First-principles data

At the r²SCAN level, LaPtO3(0 1 0) surface (Pbcm) (outermost layer LaO2, subsurface Pt) shows a magnetic moment within the atomic spheres of the uppermost Pt atoms of 0.41 μB.